* short-circuited TaN(111)/Hf0.5Zr0.5O2(001)/TaN(111) capacitor with a polar Pca2_1 film and Ta-terminated electrodes, 8 cation planes thick, ordered alloy, rock-salt TaN strained to fit the film, abrupt single-domain model, polarization counted from cubic fluorite, with 1/2 O removed and 1/2 N added for each outermost cation at its top interface, polarized toward the top interface, at the interface that the polarization points toward: r²SCAN+rVV10 (remark: not checked against measurements; an electrode reconstructed; the film reconstructed here) areal density of contacts from the film's O to the electrode's Ta 11.4 per nm², shortest length of contacts from the film's O to the electrode's Ta 2.08 Å, mean length of contacts from the film's O to the electrode's Ta 2.15 Å, areal density of contacts from the film's N to the electrode's Ta 11.4 per nm², shortest length of contacts from the film's N to the electrode's Ta 2.12 Å, mean length of contacts from the film's N to the electrode's Ta 2.21 Å